{"compound": "Sn2Ga2Y3", "space_group": "C2/m, no. 12", "method": "PET-OMat-S (machine-learned potential)", "bulk modulus [GPa]": 63}
{"compound": "Hf4CuGa", "space_group": "P4/mcc", "system": "(101) surface, 8.1 Å film", "method": "hybrid DFT (HSE06)", "work function [eV]": 3.66}
{"compound": "orthorhombic barium disilicide", "system": "Ti(Ba) center (9-fold site), 1 in 8", "method": "DFT (r2SCAN)", "net spin moment of the cell [μB]": 2, "largest spin moment on one atom [μB]": 1.545}
{"compound": "Au2Y", "space_group": "I4/mmm, no. 139", "system": "In(Au) center, 1 in 18", "method": "DFT (r2SCAN)", "substitution energy [eV]": 0.88}
{"compound": "NpOSe", "space_group": "P4/nmm, no. 129", "system": "Sb(Se) center, 1 in 8", "method": "SOGGA", "remark": "doubtful", "density of states within about 0.4 eV of the Fermi level [states/eV per atom]": 1.763, "spin polarisation near the Fermi level [%]": 87.36}
{"compound": "AuRu2Sc3", "space_group": "P4/mmm, no. 123", "method": "MS-B86bl", "density of states within about 0.4 eV of the Fermi level [states/eV per atom]": 0.419}
{"compound": "LiRb2As", "space_group": "Cmcm, no. 63", "system": "(010) surface plane, 16.4 Å film", "method": "PET-MAD-S 1.6+D3(BJ) (machine-learned potential)", "surface energy [J/m2]": 0.59}
{"compound": "Ni5Si", "space_group": "Cmmm, no. 65", "method": "DFT (r2SCAN)", "remark": "doubtful", "formation energy [eV/atom]": -0.26}
{"compound": "chromium thiophosphate", "space_group": "C2/m, no. 12", "system": "As(P) center, 1 in 6", "method": "PBEsol+DMFT", "largest lasting moment of a d shell in the paramagnet [μB]": 3.102, "largest instantaneous moment of a d shell [μB]": 3.309}
{"compound": "MgBaAsF", "system": "slab cut parallel to the (100) plane, about 11 Å thick (on the ordered crystal's own axes), with Sb for the outermost As", "method": "hybrid DFT (HSE06)", "ionization potential [eV]": 3.77}
{"compound": "CdMgO2", "space_group": "I-42d, no. 122", "system": "v(O)^{×} center, 32-atom cell, from the pure elements", "method": "DFT (r2SCAN)", "formation energy [eV]": 3.99}
{"compound": "fluorite ceria", "system": "K(Ce) center, 1 in 8", "method": "hybrid DFT (HSE06)", "calculated widest gap near the Fermi level [eV]": 2.725, "calculated gap between filled and empty levels [eV]": 0.000, "net spin moment of the cell [μB]": 3, "largest spin moment on one atom [μB]": 0.242, "measured": "undoped CeO2 (Fm-3m): band gap = 3.2 eV (approximate value)"}
{"compound": "BiInAu2Ba", "space_group": "I-4m2, no. 119", "method": "hybrid DFT (HSE06)", "calculated band gap [eV]": 0.00}
{"compound": "In6Rh", "space_group": "P4/mmm, no. 123", "method": "hybrid DFT (HSE06)", "density of states within about 0.4 eV of the Fermi level [states/eV per atom]": 0.403}
{"compound": "WNiLaNaO6", "space_group": "P21/m, no. 11", "method": "DFT (PBEsol)", "largest spin moment on one atom [μB]": 1.559}
{"compound": "RbPtO6I", "space_group": "P312", "system": "neutral O vacancy, 27-atom cell", "method": "DFT (r2SCAN)", "calculated gap between filled and empty levels [eV]": 1.012}
{"compound": "TiSnSSe3", "system": "sheet", "method": "r2SCAN+rVV10", "density of states within about 0.4 eV of the Fermi level [states/eV per atom]": 0.203}
{"compound": "CaLa2Si2", "space_group": "P4/mbm", "system": "Ge substituting for Si, 1 in 12", "method": "r2SCAN+SOC", "density of states within about 0.4 eV of the Fermi level [states/eV per atom]": 0.441}
{"compound": "Ti5Sb3", "space_group": "I4/mcm, no. 140", "system": "(101) surface plane, 9.6 Å film", "method": "DFT (LDA)", "work function [eV]": 3.98}
{"compound": "Al7GaP7As", "space_group": "Cm, no. 8", "system": "v(P)^{×} center (site 7 of 7), 32-atom cell, from the pure elements", "method": "PET-OMAD-S+D3(BJ) (machine-learned potential)", "formation energy [eV]": 3.43}
{"compound": "Si5Ge3Sn2", "space_group": "Imm2", "system": "neutral Si-on-Ge antisite (site 3 of 3), 30-atom cell", "method": "HISS", "calculated widest gap near the Fermi level [eV]": 0.728, "calculated gap between filled and empty levels [eV]": 0.728}
{"compound": "NiCoScGe2", "space_group": "I-4m2, no. 119", "method": "HSEsol", "density of states within about 0.2 eV of the Fermi level [states/eV per atom]": 0.309, "spin polarisation near the Fermi level [%]": 9.93, "largest spin moment on one atom [μB]": 1.551}
{"compound": "NiPtCo4Fe4", "space_group": "Amm2, no. 38", "system": "(010) surface plane, 3.6 Å film", "method": "hybrid DFT (HSE06)", "remark": "doubtful: it includes the strain energy of another functional's geometry", "surface energy [J/m2]": 1.93}
{"compound": "Ag4Au4Pd", "space_group": "I4/mmm, no. 139", "method": "HSEsol", "calculated band gap [eV]": 0.00}